In₄Se₃S (space group C2/m, monoclinic), nanosheet, 1-layer by r²SCAN+D3(BJ) → electron band mass 0.21 m₀
Cs₂PbGeI₆ (space group P4/m, tetragonal) by PBEsol → electron band mass 0.17 m₀
Ge₂TeSe (space group Pmc2₁, orthorhombic) by rev-vdW-DF2 (remark: doubtful) → electron band mass 0.25 m₀
MoSTe (space group Cm, monoclinic) by LDA (remark: doubtful) → electron band mass 0.65 m₀